{"formula": "Sr2PdZn3Sn4", "sg": "P-4m2", "xc": "r2SCAN", "electrons per atom (filled shells, Pd 4d)": 9.5, "band centre from the Fermi level (filled shells, Pd 4d) [eV]": -3.00, "electrons per atom (filled shells, Zn 3d)": 10, "band centre from the Fermi level (filled shells, Zn 3d) [eV]": -7.71, "electrons per atom (filled shells, Sn 5s)": 1.7, "band centre from the Fermi level (filled shells, Sn 5s) [eV]": -7.44}